vdW-DF-cx predicts that 2H-SiC (wurtzite input cell) (remark: doubtful: it includes the strain energy of another functional's geometry) has a relative energy E_rel (reference: R3m structure) of 5.18 meV atom⁻¹.